Computed values

trigonal HoMnPS [P3m1] / r²SCAN+rVV10 / E_form: -1.51 eV/atom
Sc2Ti3N6 [C2/m] / DFT (r2SCAN) / E_form: -1.83 eV/atom
trigonal MgO₄Ti₃ [P3̄1m] / r²SCAN+U / E_form: -2.68 eV/atom
orthorhombic lithium cobalt arsenate [Pnma] / r²SCAN+U / E_form: -1.71 eV/atom
trigonal GaGeLi₂ [P3̄m1] / DFT (PBEsol) / E_form: -0.31 eV/atom
triclinic As₂Ni₂Zn [P1̄] / r²SCAN+rVV10 / E_form: -0.27 eV/atom
orthorhombic S₄Sb₃ [Pnma] / r²SCAN+rVV10 / E_form: -0.27 eV/atom
monoclinic O₂PdTi [Pm] / r²SCAN+U+rVV10 / E_form: -2.36 eV/atom
monoclinic GeS₃Se [C2] / r²SCAN+rVV10 / E_form: -0.21 eV/atom
SrCaNd2Co4 [Pm] / DFT (r2SCAN) / E_form: 0.04 eV/atom
monoclinic O₆Ti₂V [P2₁/c] / r²SCAN+U / E_form: -3.00 eV/atom
MAX-phase chromium aluminum carbide / DFT (PBEsol) / E_form: -0.23 eV/atom
orthorhombic B₃Ni [Imma] / DFT (r2SCAN) / E_form: 0.21 eV/atom
As4TeO13 [Imma] / DFT (r2SCAN) / E_form: -1.04 eV/atom
monoclinic CoSe₄Sr₂ [Pc] / DFT (r2SCAN) / E_form: -1.29 eV/atom
hexagonal Bi₂CdGa₂Se [P6₃mc] / r²SCAN+rVV10 / E_form: -0.22 eV/atom